First-principles data

[r2SCAN+U] potassium calcium uranium oxide (K₃Ca₂UO₆) (C2/m), temp. 300 K: lattice contribution to the thermal conductivity along a within one grain of size 100 nm = 3.5 W/(m K), phonon thermal conductivity in the b direction inside one 100 nm grain = 3.2 W/(m K), intragranular κ_lat along the c axis (grain size 100 nm) = 2.6 W/(m K)
[r2SCAN] monoclinic NiP₂, temp. 600 K: lattice contribution to the thermal conductivity along a within one grain of size 100 nm = 8.1 W/(m K), phonon thermal conductivity in the b direction inside one 100 nm grain = 14 W/(m K), intragranular κ_lat along the c axis (grain size 100 nm) = 16 W/(m K)
[r2SCAN+U] 4H-BaSrMn₂O₆, temp. 600 K: lattice contribution to the thermal conductivity along a within one grain of size 100 nm = 2.1 W/(m K), phonon thermal conductivity in the b direction inside one 100 nm grain = 2.1 W/(m K), intragranular κ_lat along the c axis (grain size 100 nm) = 2.6 W/(m K)
[r2SCAN] K₂Ge(IO₃)₆ (R3̄), temp. 300 K: lattice contribution to the thermal conductivity along a within one grain of size 100 nm = 1.4 W/(m K), phonon thermal conductivity in the b direction inside one 100 nm grain = 1.4 W/(m K), intragranular κ_lat along the c axis (grain size 100 nm) = 1.2 W/(m K)